[DFT (r2SCAN)] Hf5In4Rh2 (No. 55) (remark: metallic, and in good metals electrons carry most of the heat): bulk over shear modulus = 1.98, longitudinal sound speed = 4.23 km/s, transverse sound speed = 2.32 km/s, mean sound speed = 2.59 km/s, Debye temperature = 284 K, minimum lattice thermal conductivity = 0.67 W/(m K)
[r²SCAN+rVV10] AlAuS2 (No. 72): bulk over shear modulus = 1.74, longitudinal sound speed = 3.18 km/s, transverse sound speed = 1.82 km/s, mean sound speed = 2.02 km/s, Debye temperature = 217 K, minimum lattice thermal conductivity = 0.49 W/(m K)
[DFT (r2SCAN)] Ca6Mg23 (No. 225) (remark: metallic, and in good metals electrons carry most of the heat): bulk over shear modulus = 1.65, longitudinal sound speed = 5.87 km/s, transverse sound speed = 3.40 km/s, mean sound speed = 3.77 km/s, Debye temperature = 376 K, minimum lattice thermal conductivity = 0.79 W/(m K)
[DFT (r2SCAN)] AuCuPd2Sc4 (No. 166) (remark: metallic, and in good metals electrons carry most of the heat): bulk over shear modulus = 3.21, longitudinal sound speed = 4.60 km/s, transverse sound speed = 2.16 km/s, mean sound speed = 2.43 km/s, Debye temperature = 276 K, minimum lattice thermal conductivity = 0.72 W/(m K)